{"compound": "amorphous-phase InGaZnO4", "system": "O atom (neighbours Ga at 1.92 Å (which has 4 O), Zn at 1.97 Å (4 O), In at 2.13 Å (5 O), Zn at 2.25 Å (5 O); 2.48 Å from the defect) at an O vacancy (charge 0; the missing O was bonded to 3 In and 1 Ga; nearest metals Ga at 1.8 Å, In at 2.0 Å, In at 2.3 Å, In at 2.6 Å and Ga at 3.6 Å), spectral broadening 1 eV, measured ZnO peak used as the energy calibration standard", "method": "r²SCAN with a full core hole", "remark": "not checked against measurements; a learned potential made the glass; it may ionize in a larger cell", "X-ray absorption cross-section σ at O K-edge peak 1 of 3 [Mb]": 0.69, "σ_abs at O K-edge peak 2 of 3 [Mb]": 1.04, "σ_abs at the 3rd of 3 O K-edge peaks [Mb]": 0.56}